Simulation summary

crystal & symmetry & method & remark & enthalpy of mixing ΔH$_{mix}$ from the C2/m end members Pt$_{5}$PdS$_{12}$ and Pt$_{5}$PdTe$_{12}$ [meV per atom] \\
\hline
Pt$_{5}$PdTe$_{4}$S$_{8}$ & P1 & BEEF-vdW & doubtful: it includes the strain energy of another functional's geometry & 38.30 \\